{"formula": "W(110) with a (2×1) array of threefold-coordinated O adatoms at a coverage of 0.5 ML", "case": "full inhibitor layer of aniline (bound by aniline → C6H6N* + ½ H2), in-plane cell area 1.70 nm², areal density of 3.5 molecules/nm²", "xc": "r2SCAN+rVV10", "largest pinhole diameter after desorption of the least strongly bound molecule [angstrom]": 4.4, "surface coverage θ from the molecules' van der Waals radii": 0.97, "diameter of the largest opening between the molecules [angstrom]": 0.4, "average layer height above the surface, taken at the molecules' uppermost atoms [angstrom]": 4.8}